First-principles data

r2SCAN run on Sn2NiLa [#63] finished: interband imaginary permittivity ε″ at 0.5 eV = 34, interband imaginary permittivity ε″ at 0.75 eV = 20, interband imaginary permittivity ε″ at 1 eV = 19, interband imaginary permittivity ε″ at 1.25 eV = 22, interband imaginary permittivity ε″ at 1.5 eV = 21, interband imaginary permittivity ε″ at 2 eV = 17
r2SCAN run on BaAuGa2Sn [Imm2] finished: interband imaginary permittivity ε″ at 3 eV = 15, interband imaginary permittivity ε″ at 5 eV = 5.6
r2SCAN run on Al7Th2 [#55] finished: interband imaginary permittivity ε″ at 3 eV = 14, interband imaginary permittivity ε″ at 5 eV = 7.7
r2SCAN run on Al7MgLa8O24 [#221] finished: interband imaginary permittivity ε″ at 0.5 eV = 0.60, interband imaginary permittivity ε″ at 0.75 eV = 0.21, interband imaginary permittivity ε″ at 1 eV = 0.42, interband imaginary permittivity ε″ at 1.25 eV = 0.27, interband imaginary permittivity ε″ at 1.5 eV = 0.20, interband imaginary permittivity ε″ at 2 eV = 0.01
r2SCAN+rVV10 run on Bi4ZrHf [#97] finished: interband imaginary permittivity ε″ at 0.5 eV = 41, interband imaginary permittivity ε″ at 0.75 eV = 40, interband imaginary permittivity ε″ at 1 eV = 33, interband imaginary permittivity ε″ at 1.25 eV = 35, interband imaginary permittivity ε″ at 1.5 eV = 29, interband imaginary permittivity ε″ at 2 eV = 31
r2SCAN run on AlGa5Ti4 [#83] finished: interband imaginary permittivity ε″ at 0.5 eV = 48, interband imaginary permittivity ε″ at 0.75 eV = 33, interband imaginary permittivity ε″ at 1 eV = 31, interband imaginary permittivity ε″ at 1.25 eV = 28, interband imaginary permittivity ε″ at 1.5 eV = 23, interband imaginary permittivity ε″ at 2 eV = 20
r2SCAN run on In6Zn2RhZr2 [#123] finished: interband imaginary permittivity ε″ at 0.5 eV = 20, interband imaginary permittivity ε″ at 0.75 eV = 23, interband imaginary permittivity ε″ at 1 eV = 30, interband imaginary permittivity ε″ at 1.25 eV = 22, interband imaginary permittivity ε″ at 1.5 eV = 22, interband imaginary permittivity ε″ at 2 eV = 23
r2SCAN run on Ag5PdBa6 [#65] finished: interband imaginary permittivity ε″ at 0.5 eV = 6.8, interband imaginary permittivity ε″ at 0.75 eV = 2.1, interband imaginary permittivity ε″ at 1 eV = 1.4, interband imaginary permittivity ε″ at 1.25 eV = 1.8, interband imaginary permittivity ε″ at 1.5 eV = 3.8, interband imaginary permittivity ε″ at 2 eV = 10
r2SCAN run on Rh2PrGe2 [#139] finished: interband imaginary permittivity ε″ at 0.5 eV = 48, interband imaginary permittivity ε″ at 0.75 eV = 33, interband imaginary permittivity ε″ at 1 eV = 29, interband imaginary permittivity ε″ at 1.25 eV = 23, interband imaginary permittivity ε″ at 1.5 eV = 18, interband imaginary permittivity ε″ at 2 eV = 15
r2SCAN+rVV10 run on CuY8Te4Se3 [#166] finished: interband imaginary permittivity ε″ at 0.5 eV = 40, interband imaginary permittivity ε″ at 0.75 eV = 35, interband imaginary permittivity ε″ at 1 eV = 21, interband imaginary permittivity ε″ at 1.25 eV = 13, interband imaginary permittivity ε″ at 1.5 eV = 8.5, interband imaginary permittivity ε″ at 2 eV = 5.0
r2SCAN run on Sn2AuNiSr [#129] finished: interband imaginary permittivity ε″ at 3 eV = 7.0, interband imaginary permittivity ε″ at 5 eV = 6.4
r2SCAN run on Mo3TiAs4 [#6] finished: interband imaginary permittivity ε″ at 3 eV = 16, interband imaginary permittivity ε″ at 5 eV = 14